At the ωB97M-V//ωB97X-D3(BJ) level, the gas-phase dissociation GaMe2(iPr) → GaMe(iPr) + CH3 (remark: not checked against measurements) shows a bond dissociation energy at 0 K of 3.21 eV.
At the r²SCAN-D4//ωB97X-D3(BJ) level, the removal of one fluorine atom from an isolated MoO2F molecule to leave MoO2 (remark: not checked against measurements) shows a bond dissociation energy at 0 K of 5.94 eV.
At the CCSD(T)//ωB97X-D3(BJ) level, the gas-phase dissociation SiI4 → SiI3 + I (remark: not checked against measurements) shows a bond dissociation energy at 0 K of 2.73 eV.
According to ωB97M-V//ωB97X-D3(BJ), the splitting of ScF(g) into atomic scandium and atomic fluorine (remark: not checked against measurements; spin-contaminated) has a bond dissociation energy at 0 K of 6.10 eV.